Calculated properties

Task: estimate the r2SCAN meta-GGA result for Sn substitutional for Cu at the θ-CuAl<sub>2</sub> (211) twin boundary (energetically preferred site, 0.74 nm² of boundary area per solute atom) (remark: a lower, rearranged form isn't counted).
Answer: distance between the tin solute and its closest copper neighbor 2.47 Å, distance between the tin solute and its closest aluminum neighbor 2.73 Å and Voronoi volume of the Sn solute 15.6 Å^3